DFT results

- Cd2SeTe (space group P3m1): DFT (LDA) a-axis length 4.398 angstrom, lattice parameter c 7.205 angstrom, crystal density 5.935 g/cm^3, average distance from each atom to its closest neighbor 2.654 angstrom, minimum first-shell coordination distance d_min of Te 2.745 angstrom, maximum first-shell bond length around tellurium 2.784 angstrom
- AgCrP2Se6 (space group C2): rev-vdW-DF2 atomic volume 23.2 Å3/atom
- Fe2Pt3Ni3 (space group P4mm), ε_[001] = -2%, uniaxial: EAM (force field) strain energy per atom 0.549 meV atom⁻¹, uniaxial stress (tension positive) -0.652 GPa
- GaAlN2 (space group P3m1): DFT-PBEsol low-frequency dielectric constant 9.5
- Al2SeS (space group P-6m2): GW (G₀W₀@PBE) theoretical band gap 2.12 eV
- Ti4AlSi3 (space group Pm), (010) in-plane biaxial strain of -2.4%: DFT-r2SCAN N(E) within ~0.2 eV of E_F 0.501 states/eV per atom, strain energy per atom 15.71 meV atom⁻¹, average in-plane normal stress (+ tensile, − compressive) -6.879 GPa
- NbWCr2N2 (space group P4/nmm): DFT-PBEsol N(E) within ~0.4 eV of E_F 0.429 states/eV per atom
- Mg2Cu5 (space group I4/mmm), (001) in-plane biaxial strain of +3%: DFT-PBE a-axis length 3.160 angstrom, lattice parameter c 20.09 angstrom, crystal density 6.067 g/cm^3, average distance from each atom to its closest neighbor 2.621 angstrom, minimum first-shell coordination distance d_min of Mg 2.723 angstrom, maximum first-shell bond length around magnesium 3.160 angstrom